DFT results

[r2SCAN meta-GGA] Mg6In2Sn in P42/mnm, no. 136: optical reflectivity R at 450 nm = 86 %, optical reflectivity R at 550 nm = 85 %, optical reflectivity R at 633 nm = 85 %, optical reflectivity R at 650 nm = 84 %
[r2SCAN meta-GGA] Ca3Ni2 in R-3, no. 148: formation energy = -0.02 eV atom⁻¹